HSE06 run on MgCd7Te8 (I-42m) finished: theoretical band gap Eg = 1.7 eV
r2SCAN run on Sc2Al3SiGe (P-1), +4.5% biaxial strain in the (001) plane, other dimensions held finished: electronic density of states near the Fermi level (within about 0.4 eV) = 0.317 states/eV per atom, energy relative to the unstrained structure = 46.04 meV/atom, average in-plane stress (σxx + σyy)/2 (tensile > 0) = 8.339 GPa